Computed values

| Compound | Space group | Case | Method | Density of states N(E) averaged over approximately E$_{F}$ ± 0.4 eV [states/eV per atom] |
|---|---|---|---|---|
| Ca4Au3Sb | I4/mmm | neutral Ca vacancy, 32-atom cell | HSE06 hybrid DFT | 0.318 |
| TiSnNbS6 | Cm | - | v2-sregTM | 0.360 |